Simulation summary

hybrid DFT (HSE06) predicts that TmAgTe2 [P3m1] (remark: 4f levels left out) has a calculated band gap of 1.73 eV.

hybrid DFT (HSE06) predicts that Cu$_{6}$TaNbTe$_{8}$ [F$\bar{4}$3m, no. 216] has a calculated band gap of 1.66 eV.

PBE0 gives RbSc$_{2}$TaO$_{6}$ [R$\bar{3}$, no. 148] a calculated band gap of 6.76 eV.

DFT (r2SCAN) predicts that ScSbS$_{3}$ [Pnma, no. 62] has a calculated band gap of 1.71 eV.

hybrid DFT (HSE06) gives Se$_{11}$S [P2, no. 3] a calculated band gap of 1.66 eV.

hybrid DFT (HSE06) predicts that CuMgVO4(OH) [P212121] has a calculated band gap of 3.63 eV.

DFT (r2SCAN) gives BaHf(BO$_{3}$)$_{2}$ [R$\bar{3}$, no. 148] a calculated band gap of 5.41 eV.

hybrid DFT (HSE06) predicts that BaCdTe$_{2}$ [P2$_{1}$/c, no. 14] has a calculated band gap of 2.26 eV.

DD-RSH-CAM with spin-orbit coupling predicts that HgAu$_{2}$O$_{4}$ [I4$_{1}$/a, no. 88] has a calculated band gap of 2.55 eV.

DFT (PBEsol) gives Th$_{3}$PaC$_{4}$ [C2/m, no. 12] a calculated band gap of 0.00 eV.

GW (G0W0 from r2SCAN) predicts that BPON$_{2}$ [Cc, no. 9] has a calculated band gap of 6.79 eV.

hybrid DFT (HSE06) predicts that perovskite ScVO$_{3}$ has a calculated band gap of 2.71 eV.

hybrid DFT (HSE06) predicts that LiCaTa2O4F [P-6c2] has a calculated band gap of 2.55 eV.

hybrid DFT (HSE06) predicts that BeCdGe2P4 [I-4] has a calculated band gap of 1.72 eV.

DFT (r2SCAN) predicts that Tb$_{3}$Pd$_{4}$As$_{4}$ [Immm, no. 71] (remark: 4f levels left out) has a calculated band gap of 0.00 eV.

r2SCAN+rVV10 gives V$_{6}$GaAs [P4/mmm, no. 123] a calculated band gap of 0.00 eV.